First-principles data

Q: What does ωB97M(2)//PBE0-D3(BJ) give for the gas-phase reaction Ta(SiH3)F4 → Ta(SiH3)F3 + F?
A: The bond dissociation enthalpy at 298 K is 578.9 kJ/mol.

Q: What does CCSD(T)//PBE0-D3(BJ) give for the gas-phase reaction LaPhCl2 → LaCl2 + Ph (remark: not checked against measurements)?
A: The bond dissociation enthalpy at 298 K is 331.3 kJ/mol.

Q: What does ωB97M-V//PBE0-D3(BJ) give for the gas-phase reaction Ge(vinyl)4 → Ge(vinyl)3 + vinyl (remark: not checked against measurements)?
A: The bond dissociation enthalpy at 298 K is 358.1 kJ/mol, the Gibbs free energy of reaction at 298 K and 1 bar is 304 kJ/mol, the Gibbs free energy of reaction at 500 K and 1 bar is 267 kJ/mol and the Gibbs free energy of reaction at 700 K and 1 bar is 229 kJ/mol.

Task: estimate the ωB97M(2)//PBE0-D3(BJ) result for the gas-phase reaction AlHEt2 → AlEt2 + H (remark: not checked against measurements).
Answer: bond dissociation enthalpy at 298 K 356.4 kJ/mol

Task: estimate the r2SCAN-D4//PBE0-D3(BJ) result for the gas-phase reaction Fe(CO)4(PH3) → Fe(CO)3(PH3) + CO (remark: this method missed its lab check; a ground state's spin is unsure).
Answer: bond dissociation enthalpy at 298 K 185.1 kJ/mol

Q: What does ωB97M(2)//PBE0-D3(BJ) give for the gas-phase reaction InMe2(GeH3) → InMe2 + GeH3 (remark: not checked against measurements)?
A: The bond dissociation enthalpy at 298 K is 258.2 kJ/mol.

Task: estimate the PBE0-D3(BJ) result for the gas-phase reaction SnMe3(NiPr2) → SnMe3 + NiPr2 (remark: not checked against measurements).
Answer: bond dissociation enthalpy at 298 K 245.3 kJ/mol and reaction entropy change at 298 K, 1 bar 193 J/(mol K)

Q: What does r2SCAN-D4//PBE0-D3(BJ) give for the gas-phase reaction GeCl(NH2)3 → GeCl(NH2)2 + NH2 (remark: not checked against measurements)?
A: The bond dissociation enthalpy at 298 K is 336.2 kJ/mol.

Q: What does PBE0-D3(BJ) give for the gas-phase reaction SnCl4(NCMe) → SnCl4 + MeCN (NCMe: acetonitrile) (remark: not checked against measurements)?
A: The bond dissociation enthalpy at 298 K is 24.5 kJ/mol and the reaction entropy change at 298 K, 1 bar is 129 J/(mol K).

Task: estimate the PBE0-D3(BJ) result for the gas-phase reaction IrCp(CO)(NH3) → IrCp(CO) + NH3 (remark: not checked against measurements; a ground state's spin is unsure).
Answer: bond dissociation enthalpy at 298 K 146.4 kJ/mol and reaction entropy change at 298 K, 1 bar 156 J/(mol K)

Task: estimate the ωB97M(2)//PBE0-D3(BJ) result for the gas-phase reaction Fe(cod)(CO)3 → Fe(CO)3 + cod (cod: 1,5-cyclooctadiene) (remark: not checked against measurements; far from the other functionals).
Answer: bond dissociation enthalpy at 298 K 375.0 kJ/mol

Q: What does CCSD(T)//PBE0-D3(BJ) give for the gas-phase reaction Zr(NEtMe)(OMe)3 → Zr(NEtMe)(OMe)2 + OMe (remark: not checked against measurements)?
A: The bond dissociation enthalpy at 298 K is 471.3 kJ/mol.

Q: What does PBE0-D3(BJ) give for the gas-phase reaction TaCl5(SMe2) → TaCl5 + Me2S (remark: not checked against measurements)?
A: The bond dissociation enthalpy at 298 K is 91.1 kJ/mol and the reaction entropy change at 298 K, 1 bar is 162 J/(mol K).

Q: What does ωB97M(2)//PBE0-D3(BJ) give for the gas-phase reaction Sc(dmamp)3 → Sc(dmamp)2 + dmamp (dmamp: 1-dimethylamino-2-methyl-2-propoxo) (remark: not checked against measurements; the functionals disagree widely)?
A: The bond dissociation enthalpy at 298 K is 541.0 kJ/mol.

Q: What does PBE0-D3(BJ) give for the gas-phase reaction Ag(mmp) → Ag + mmp (mmp: 1-methoxy-2-methyl-2-propoxo) (remark: not checked against measurements)?
A: The bond dissociation enthalpy at 298 K is 182.0 kJ/mol and the reaction entropy change at 298 K, 1 bar is 130 J/(mol K).

Q: What does PBE0-D3(BJ) give for the gas-phase reaction Sn(OMe)2 → Sn(OMe) + OMe (remark: not checked against measurements)?
A: The bond dissociation enthalpy at 298 K is 322.8 kJ/mol and the reaction entropy change at 298 K, 1 bar is 159 J/(mol K).

Task: estimate the ωB97M-V//PBE0-D3(BJ) result for the gas-phase reaction W(CO)5(NH3) → W(CO)4(NH3) + CO (remark: this method missed its lab check).
Answer: bond dissociation enthalpy at 298 K 166.3 kJ/mol, Gibbs free energy of reaction at 298 K and 1 bar 113 kJ/mol, Gibbs free energy of reaction at 500 K and 1 bar 76 kJ/mol and Gibbs free energy of reaction at 700 K and 1 bar 40 kJ/mol

Task: estimate the CCSD(T)//PBE0-D3(BJ) result for the gas-phase reaction Zr(MeCp)Br3 → Zr(MeCp)Br2 + Br (remark: not checked against measurements).
Answer: bond dissociation enthalpy at 298 K 393.8 kJ/mol

Task: estimate the PBE0-D3(BJ) result for the gas-phase reaction Zr(SiH3)(OMe)3 → Zr(SiH3)(OMe)2 + OMe (remark: not checked against measurements).
Answer: bond dissociation enthalpy at 298 K 478.9 kJ/mol and reaction entropy change at 298 K, 1 bar 171 J/(mol K)

Task: estimate the ωB97M-V//PBE0-D3(BJ) result for the gas-phase reaction As(nPr)Cl2 → AsCl2 + nPr.
Answer: bond dissociation enthalpy at 298 K 254.6 kJ/mol, Gibbs free energy of reaction at 298 K and 1 bar 197 kJ/mol, Gibbs free energy of reaction at 500 K and 1 bar 156 kJ/mol and Gibbs free energy of reaction at 700 K and 1 bar 116 kJ/mol

Task: estimate the r2SCAN-D4//PBE0-D3(BJ) result for the gas-phase reaction Lu(OMe)3 → Lu(OMe)2 + OMe (remark: not checked against measurements).
Answer: bond dissociation enthalpy at 298 K 420.9 kJ/mol

Task: estimate the ωB97M-V//PBE0-D3(BJ) result for the gas-phase reaction TaCl3(OH)2 → TaCl2(OH)2 + Cl.
Answer: bond dissociation enthalpy at 298 K 386.3 kJ/mol, Gibbs free energy of reaction at 298 K and 1 bar 343 kJ/mol, Gibbs free energy of reaction at 500 K and 1 bar 314 kJ/mol and Gibbs free energy of reaction at 700 K and 1 bar 284 kJ/mol

Q: What does CCSD(T)//PBE0-D3(BJ) give for the gas-phase reaction NiCl2(NMe3) → NiCl2 + NMe3 (remark: the program warned about an electronic state)?
A: The bond dissociation enthalpy at 298 K is 164.2 kJ/mol.

Task: estimate the CCSD(T)//PBE0-D3(BJ) result for the gas-phase reaction Hf(SH)4 → Hf(SH)3 + SH (remark: not checked against measurements).
Answer: bond dissociation enthalpy at 298 K 396.9 kJ/mol

Task: estimate the r2SCAN-D4//PBE0-D3(BJ) result for the gas-phase reaction GeEt2 → GeEt + Et.
Answer: bond dissociation enthalpy at 298 K 234.2 kJ/mol

Task: estimate the r2SCAN-D4//PBE0-D3(BJ) result for the gas-phase reaction MoF5(NEtMe) → MoF5 + NEtMe (remark: not checked against measurements).
Answer: bond dissociation enthalpy at 298 K 222.3 kJ/mol

Q: What does ωB97M(2)//PBE0-D3(BJ) give for the gas-phase reaction Nb(SiH3)F4 → NbF4 + SiH3 (remark: not checked against measurements)?
A: The bond dissociation enthalpy at 298 K is 177.4 kJ/mol.

Q: What does ωB97M-V//PBE0-D3(BJ) give for the gas-phase reaction As(SMe)3 → As(SMe)2 + SMe (remark: not checked against measurements)?
A: The bond dissociation enthalpy at 298 K is 235.8 kJ/mol, the Gibbs free energy of reaction at 298 K and 1 bar is 183 kJ/mol, the Gibbs free energy of reaction at 500 K and 1 bar is 147 kJ/mol and the Gibbs free energy of reaction at 700 K and 1 bar is 111 kJ/mol.

Task: estimate the ωB97M-V//PBE0-D3(BJ) result for the gas-phase reaction Ir(CO)4 → Ir(CO)3 + CO (remark: not checked against measurements).
Answer: bond dissociation enthalpy at 298 K 123.0 kJ/mol, Gibbs free energy of reaction at 298 K and 1 bar 74 kJ/mol, Gibbs free energy of reaction at 500 K and 1 bar 40 kJ/mol and Gibbs free energy of reaction at 700 K and 1 bar 7 kJ/mol

Q: What does ωB97M-V//PBE0-D3(BJ) give for the gas-phase reaction RhCl(PF3)2 → RhCl(PF3) + PF3 (remark: not checked against measurements; unsure, as CCSD(T) disagrees; spin-orbit coupling is treated only roughly; a ground state's spin is unsure)?
A: The bond dissociation enthalpy at 298 K is 181.9 kJ/mol, the Gibbs free energy of reaction at 298 K and 1 bar is 129 kJ/mol, the Gibbs free energy of reaction at 500 K and 1 bar is 91 kJ/mol and the Gibbs free energy of reaction at 700 K and 1 bar is 54 kJ/mol.

Task: estimate the ωB97M(2)//PBE0-D3(BJ) result for the gas-phase reaction W(NH2)5 → W(NH2)4 + NH2 (remark: not checked against measurements; a ground state's spin is unsure).
Answer: bond dissociation enthalpy at 298 K 335.3 kJ/mol

Task: estimate the ωB97M(2)//PBE0-D3(BJ) result for the gas-phase reaction Ti(CF3)(NMe2)3 → Ti(NMe2)3 + CF3.
Answer: bond dissociation enthalpy at 298 K 317.5 kJ/mol